Computed values

- TaP [I4₁md]: PBEsol on rescaled r²SCAN geometries (remark: not checked against measurements) bulk Sharvin conductance per unit area in the [010] direction at room temperature 0.0510 ×10¹⁵ S/m²
- Ru [P6₃/mmc]: r2SCAN (remark: not checked against measurements) bulk Sharvin conductance per unit area in the [12̄10] direction at room temperature 1.46 ×10¹⁵ S/m²
- RuAl [Pm-3m]: RPBE on rescaled r²SCAN geometries (remark: not checked against measurements) bulk Sharvin conductance per unit area in the [101̄] direction at room temperature 1.33 ×10¹⁵ S/m²
- TaAs [I41md]: r2SCAN (remark: not checked against measurements) bulk Sharvin conductance per unit area in the [110] direction at room temperature 0.0438 ×10¹⁵ S/m²
- Mo3Al [Pm-3n]: RPBE on rescaled r²SCAN geometries (remark: not checked against measurements) bulk Sharvin conductance per unit area in the [101̄] direction at room temperature 0.489 ×10¹⁵ S/m²
- WSi₂ [I4/mmm]: PBEsol on rescaled r²SCAN geometries (remark: not checked against measurements) bulk Sharvin conductance per unit area in the [11̄0] direction at room temperature 0.138 ×10¹⁵ S/m²
- Ta [Im3̄m]: PBEsol on rescaled r²SCAN geometries (remark: not checked against measurements) bulk Sharvin conductance per unit area in the [101̄] direction at room temperature 1.79 ×10¹⁵ S/m²
- Cu [Fm-3m]: r2SCAN (remark: not checked against measurements) bulk Sharvin conductance per unit area in the [011] direction at room temperature 1.17 ×10¹⁵ S/m²
- NbAs [I4₁md]: r2SCAN (remark: not checked against measurements) bulk Sharvin conductance per unit area in the [11̄0] direction at room temperature 0.0562 ×10¹⁵ S/m²
- CoAl [Pm3̄m]: RPBE on rescaled PBEsol geometries (remark: not checked against measurements) bulk Sharvin conductance per unit area in the [11̄0] direction at room temperature 0.419 ×10¹⁵ S/m²
- Ag [Fm3̄m]: r2SCAN (remark: not checked against measurements) bulk Sharvin conductance per unit area in the [101̄] direction at room temperature 0.907 ×10¹⁵ S/m²
- Pd₂Si [P6̄2m]: PBEsol + non-self-consistent spin-orbit coupling on rescaled r²SCAN geometries (remark: not checked against measurements) bulk Sharvin conductance per unit area in the [112̄0] direction at room temperature 0.350 ×10¹⁵ S/m²
- RuSi [Pm3̄m]: RPBE on rescaled r²SCAN geometries (remark: not checked against measurements) bulk Sharvin conductance per unit area in the [11̄0] direction at room temperature 0.441 ×10¹⁵ S/m²
- PtAl [P2₁3]: PBEsol + non-self-consistent spin-orbit coupling on rescaled r²SCAN geometries (remark: not checked against measurements) bulk Sharvin conductance per unit area in the [11̄0] direction at room temperature 0.199 ×10¹⁵ S/m²
- Au [Fm3̄m]: PBEsol on rescaled r²SCAN geometries (remark: not checked against measurements) bulk Sharvin conductance per unit area in the [11̄0] direction at room temperature 0.918 ×10¹⁵ S/m²
- Ir [Fm3̄m]: PBEsol + non-self-consistent spin-orbit coupling on rescaled r²SCAN geometries (remark: not checked against measurements) bulk Sharvin conductance per unit area in the [110] direction at room temperature 1.94 ×10¹⁵ S/m²
- NiSi₂ [Fm3̄m]: r2SCAN (remark: not checked against measurements) bulk Sharvin conductance per unit area in the [11̄0] direction at room temperature 0.551 ×10¹⁵ S/m²
- Al3Sc [Pm-3m]: PBEsol on rescaled r²SCAN geometries (remark: not checked against measurements) bulk Sharvin conductance per unit area in the [011] direction at room temperature 0.576 ×10¹⁵ S/m²
- Al₃Ti [I4/mmm], D0_22 structure: RPBE on rescaled r²SCAN geometries (remark: not checked against measurements) bulk Sharvin conductance per unit area in the [111̄] direction at room temperature 0.503 ×10¹⁵ S/m²
- Co [Fm3̄m]: r²SCAN on rescaled PBEsol geometries (remark: not checked against measurements) bulk Sharvin conductance per unit area in the [101̄] direction at room temperature 1.30 ×10¹⁵ S/m²
- NbP [I4₁md]: r2SCAN (remark: not checked against measurements) bulk Sharvin conductance per unit area in the [010] direction at room temperature 0.0603 ×10¹⁵ S/m²
- MoSi2 [I4/mmm]: RPBE on rescaled r²SCAN geometries (remark: not checked against measurements) bulk Sharvin conductance per unit area in the [001] direction at room temperature 0.130 ×10¹⁵ S/m²
- RhAl [Pm3̄m]: r2SCAN (remark: not checked against measurements) bulk Sharvin conductance per unit area in the [11̄0] direction at room temperature 0.412 ×10¹⁵ S/m²
- Rh [Fm-3m]: RPBE on rescaled r²SCAN geometries (remark: not checked against measurements) bulk Sharvin conductance per unit area in the [11̄0] direction at room temperature 2.26 ×10¹⁵ S/m²